formula	space group	case	method	result
Hf3Ta3W2C8	#10	-	HSE06 hybrid DFT	formation energy -0.64 eV per atom
ZrCuSn (11-20) surface	#187	8.8 Å thick	HSE06 hybrid DFT	DOS within ~0.2 eV of EF 0.445 states/eV per atom